{"formula": "tetragonal Co3Pd intermetallic", "sg": "P4/mmm, #123", "case": "neutral interstitial oxygen atom, 32 atoms per supercell", "xc": "r2SCAN+rVV10", "N(E) within ~0.4 eV of EF [states/eV per atom]": 0.773, "spin polarization near the Fermi level [%]": -64.18, "net magnetic moment of the simulation cell (spin only) [Bohr magnetons]": 48.32, "maximum local spin moment [Bohr magnetons]": 2.073}